Simulation summary

r2SCAN ΔSCF on r2SCAN+rVV10 geometries predicts that a surface O atom (bonded to H and Si, and to Al of the adsorbate; donating an H bond to Cl; level with the adsorbate-free surface's top heavy atom) beside the adsorbed product of the step Al-O-H* + HfCl4 → Al-O-HfCl3* + HCl (earlier: AlMe3 monomer binds at O-H and loses Me as CH4, then H2O replaces the grafted group's Me with OH, releasing CH4 (twice)) on silanol-terminated SiO₂ (α-cristobalite, (101) face) with 4.9 single ≡Si–OH sites per nm² (surface coverage 0.61 nm⁻²) (remark: its lab check passed, but had no case like this; the product may have lower forms) has an O 1s binding energy (referenced to the vacuum level of the adsorbate-free surface, calibrated to one measured line) of 539.68 eV, a binding energy offset of the oxygen 1s photoemission peak from the substrate's own peak of 1.71 eV, an initial-state O 1s chemical shift referenced to the substrate signal of 1.61 eV and a screening component of the substrate-referenced oxygen 1s binding-energy shift of 0.10 eV.

PBEsol ΔSCF on r2SCAN+rVV10 geometries predicts that a surface O atom (bonded to 5 Al; 2.1 Å below the adsorbate-free surface's top heavy atom; one of 3 alike) beside reacted SiMeCl3 (split into CH3Cl2Si (on Al and O) and Cl (on Al)) on clean (0001)-oriented α-Al₂O₃ surface (surface coverage 0.73 nm⁻²) (remark: its lab check passed, but had no case like this; other products may be lower) has an O 1s binding energy (referenced to the vacuum level of the adsorbate-free surface, calibrated to one measured line) of 536.05 eV and a binding energy offset of the oxygen 1s photoemission peak from the substrate's own peak of 0.59 eV.

r2SCAN ΔSCF on r2SCAN+rVV10 geometries gives a surface O atom (bonded to H and 2 Hf, and to Si of the adsorbate; 0.2 Å below the adsorbate-free surface's top heavy atom) beside intact adsorbed trisilylamine on hydroxylated monoclinic HfO₂ (1̄11) facet with 2.3 terminal OH and 2.3 μ-OH groups per nm² (surface coverage 0.76 nm⁻²) (remark: its lab check passed, but had no case like this) an O 1s binding energy (referenced to the vacuum level of the adsorbate-free surface, calibrated to one measured line) of 537.34 eV, a binding energy offset of the oxygen 1s photoemission peak from the substrate's own peak of 2.13 eV, an initial-state O 1s chemical shift referenced to the substrate signal of 1.10 eV and a screening component of the substrate-referenced oxygen 1s binding-energy shift of 1.03 eV.